Computed values

high quartz (SiO₂) was studied in WC, where its relative energy vs. the P41212 polymorph equals 11.10 meV/atom.